DFT results

compound; space group; system; theory; work function φ [eV]; measured
Y5In3 intermetallic; P63/mcm; (0001) face, top layer half a layer of Y, then Y3In3; r²SCAN; 3.01; -
Ga4As3N(111) slab; P-43m; top layer 3 Ga, then As3N; r²SCAN; 4.01; -
silver oxide Ag3O4; P21/c; (010) face, top layer O, then Ag and O; r²SCAN; 6.52; -
FeB-type TiB(100) slab; -; top layer Ti, then B; r²SCAN; 2.80; -
Ag3Sn; Imm2; (010) surface, ending in Ag over Ag; r²SCAN; 4.50; -
oP10-FeB4(101) slab; -; top layer B, then B and Fe; r²SCAN; 4.83; -
ordered Ta0.5Nb2.5Sb(001) slab; P-4m2; top layer Nb2Sb, then Ta; r²SCAN; 3.94; -
strontium aluminum germanide Sr3Al2Ge2; Immm; (011) face, top layer Sr, then Sr and Ge; r²SCAN; 2.87; -
Mg2Ir5SiB2(110) slab; P4/mbm; top layer half a layer of Si, then 2 Ir; r²SCAN; 4.58; -
Sc2TaRu3 intermetallic; Cmmm; (010) face, top layer Sc, then Ru; r²SCAN; 3.95; -
Ga2GeTe(101) slab; I-42d; top layer half a layer of Te, then Ga; r²SCAN+rVV10; 5.09; -
LaMgZn2 intermetallic; Fm-3m; (111) face, top layer half a layer of Zn, then Mg; r²SCAN; 3.42; -
δ-VN(311) slab; -; top layer half a layer of V, then N; r²SCAN; 3.55; VN (Fm-3m): work function = 3.56 eV
strontium indium oxide Sr3InO; Pm-3m; (110) face, top layer SrInO, then 2 Sr; r²SCAN+rVV10; 3.01; -
Y3Mg3Ir2Ag intermetallic; P-62m; (11-20) face, top layer 2 Mg, then Ir2Ag; r²SCAN; 3.46; -
CuAu-I-type MnIr(001) slab; -; top layer Mn, then Ir; r²SCAN; 4.05; -